crystal & space group & case & method & remark & result \\
\hline
AgCu₄ZnO₈ & C2/m & (100) surface & r²SCAN & - & surface energy 0.2 J/m² \\
DyOF & F-43m & - & r²SCAN & - & shear modulus 79 GPa; Young's modulus 203 GPa \\
GaAlGeO₅ & Pnma & - & HSE06 & - & volume 10 Å³ per atom \\
LiAlSi₂N₄ & Pc & - & HSE06 & - & energy of formation -1.3 eV per atom \\
Ta7V12WS38 & P3 & - & r²SCAN & - & energy of formation -1.1 eV per atom \\
Ga₂AlGe₃As₃O₁₈ & P312 & - & r²SCAN+rVV10 & - & density 5.97 g/cm³; cohesive energy 4.90 eV/atom \\
DyAl₃C₃ & Pnma & (011) surface & r²SCAN+rVV10 & 4f levels left out & ionization potential 4.0 eV \\
Ba₂Zn(BO₃)₂ & C2/m & - & r²SCAN & - & bulk modulus 84 GPa \\
Cu₄Sn₃Sb & P3m1 & - & r²SCAN+rVV10 & - & energy of formation 0.0 eV per atom \\
Hg2GeTe3Se & P-4 & interstitial Cu & r²SCAN & - & change of the cell's net moment with one Cu atom added 0.00 μB \\
Re2O7 & R-3 & (21-34) surface & r²SCAN & - & surface energy 0.1 J/m² \\
ZrGa₃ & I4/mmm & - & r²SCAN & - & energy of formation -0.5 eV per atom \\
Pb6Y2HfSn2Te13 & P-1 & - & HSE06 & - & theoretical least direct gap 1.50 eV \\
ZrPtAu & I4mm & - & r²SCAN & - & bulk modulus 180 GPa \\
Zr₂InCSb & P3m1 & - & r²SCAN & - & density 6.50 g/cm³; energy above competing phases 177 meV/atom; cohesive energy 5.36 eV/atom; states at Fermi level 0.25 per eV per atom \\
Zn₄Ti₃Ge₃O₁₆ & R32 & - & r²SCAN & - & electronic permittivity by r2SCAN 4.27 \\
CoMnO₄ & Pmm2 & - & r²SCAN+U+rVV10 & - & net moment 0.2 μB per atom \\
Na₄CuCl₅ & P2₁/m & - & r²SCANh & - & volume 22 Å³ per atom \\
TbS₂ (terbium disulfide) & P2₁/c & - & HSE06 & - & energy of formation -1.9 eV per atom \\
zinc-blende germanium carbide & F-43m & - & r²SCAN & - & density 5.88 g/cm³; cohesive energy 5.36 eV/atom \\
AuAl & Pnma & (101) surface & LDA & - & work function 5.0 eV \\
Ti11GeSi4 & I422 & - & r²SCAN & - & net moment 0.0 μB per atom \\
Ag₂SO₂ & P2₁3 & - & HSE06 & - & theoretical band gap 1.9 eV \\
MgNiSi & P4/nmm & (001) surface, no spin & r²SCAN & - & surface energy 1.0 J/m² \\